Within transition-state theory on rev-vdW-DF2, Fe adatom on adsorbate-free, siloxane-terminated α-quartz SiO₂(0001), single-adatom limit (remark: the same calculation in r2SCAN+rVV10 missed its lab check on barriers; the prefactor is assumed, and may be tenfold off; only a scale, as the barrier is under 3 kT) is found to have a Γ_hop per path in the second easiest direction at 25 °C of 3.5e+11 s⁻¹, a Γ_hop per path in the second easiest direction at 100 °C of 7.8e+11 s⁻¹, a Γ_hop per path in the second easiest direction at 250 °C of 2.1e+12 s⁻¹ and a Γ_hop per path in the second easiest direction at 400 °C of 3.9e+12 s⁻¹.

a single Mg adatom on bare AlN(10-10) was studied in transition-state theory on rev-vdW-DF2 with r2SCAN+rVV10's prefactor (remark: the same calculation in r2SCAN+rVV10 missed its lab check on barriers), where its Γ_hop per path in the second easiest direction at 25 °C equals 1.5 s⁻¹, its Γ_hop per path in the second easiest direction at 100 °C equals 730 s⁻¹, its Γ_hop per path in the second easiest direction at 250 °C equals 830000 s⁻¹ and its Γ_hop per path in the second easiest direction at 400 °C equals 4.1e+07 s⁻¹.

a single Ni adatom on Rh(110) was studied in transition-state theory on RPBE with PBEsol's prefactor (remark: the same calculation in r2SCAN+rVV10 missed its lab check on barriers), where its Γ_hop per path in the second easiest direction at 25 °C equals 1.2e-07 s⁻¹, its Γ_hop per path in the second easiest direction at 100 °C equals 0.00090 s⁻¹, its Γ_hop per path in the second easiest direction at 250 °C equals 24 s⁻¹ and its Γ_hop per path in the second easiest direction at 400 °C equals 6700 s⁻¹.

a single Mn adatom on bare NiAl(110) was studied in transition-state theory on rev-vdW-DF2 with r2SCAN+rVV10's prefactor (remark: the same calculation in r2SCAN+rVV10 missed its lab check on barriers), where its Γ_hop per path in the second easiest direction at 25 °C equals 3800 s⁻¹, its Γ_hop per path in the second easiest direction at 100 °C equals 230000 s⁻¹, its Γ_hop per path in the second easiest direction at 250 °C equals 2.4e+07 s⁻¹ and its Γ_hop per path in the second easiest direction at 400 °C equals 3.2e+08 s⁻¹.

a single Mg adatom on clean GaAs(110) was studied in transition-state theory on r2SCAN+rVV10 (remark: this method missed its lab check on barriers; a lower route may have been missed), where its Γ_hop per path in the second easiest direction at 25 °C equals 8e-09 s⁻¹, its Γ_hop per path in the second easiest direction at 100 °C equals 0.00012 s⁻¹, its Γ_hop per path in the second easiest direction at 250 °C equals 7.1 s⁻¹ and its Γ_hop per path in the second easiest direction at 400 °C equals 3100 s⁻¹.

a single Y adatom on Ru(10-10) was studied in transition-state theory on PBEsol (remark: the same calculation in r2SCAN+rVV10 missed its lab check on barriers), where its Γ_hop per path in the second easiest direction at 25 °C equals 2e-08 s⁻¹, its Γ_hop per path in the second easiest direction at 100 °C equals 0.00018 s⁻¹, its Γ_hop per path in the second easiest direction at 250 °C equals 6.0 s⁻¹ and its Γ_hop per path in the second easiest direction at 400 °C equals 1900 s⁻¹.

Within transition-state theory on HSE06//r2SCAN+rVV10 with r2SCAN+rVV10's prefactor, a single Au adatom on bare monoclinic HfO2(-111) (remark: the same calculation in r2SCAN+rVV10 missed its lab check on barriers) is found to have a Γ_hop per path in the second easiest direction at 25 °C of 6.9e+06 s⁻¹, a Γ_hop per path in the second easiest direction at 100 °C of 9.5e+07 s⁻¹, a Γ_hop per path in the second easiest direction at 250 °C of 1.9e+09 s⁻¹ and a Γ_hop per path in the second easiest direction at 400 °C of 9.8e+09 s⁻¹.

Within transition-state theory on PBEsol with r2SCAN+rVV10's prefactor, a single Pt adatom on Cu(110) (remark: the same calculation in r2SCAN+rVV10 missed its lab check on barriers) is found to have a Γ_hop per path in the second easiest direction at 25 °C of 1.8e-24 s⁻¹, a Γ_hop per path in the second easiest direction at 100 °C of 3.3e-17 s⁻¹, a Γ_hop per path in the second easiest direction at 250 °C of 6e-09 s⁻¹ and a Γ_hop per path in the second easiest direction at 400 °C of 0.00023 s⁻¹.